| crystal | symmetry | functional | minimum optical phonon frequency ω_min at the Γ point (imaginary modes negative) [cm^-1] |
|---|---|---|---|
| ScRhPtSn | I-4m2 | DFT-PBEsol | 98.99 |
| Y2HfN3 | P-3m1 | SevenNet-l3i5 (machine-learned potential) | 92.89 |
| Sc2Zr2O7 | C2/m | SevenNet-0 (machine-learned potential) | 33.77 |
| Ca2Cu2Ga | C2/c | DFT-PBEsol | 83.73 |
| MgAuAg3 | Cmcm | DFT-PBEsol | 59.75 |
| RuCoNi | I4mm | MACE-MPA-0 (machine-learned potential) | 144.7 |
| YInBi2 | P4/mmm | PET-OMat-S (machine-learned potential) | 33.65 |
| Co6PdNi | P3m1 | DFT-PBEsol | 58.65 |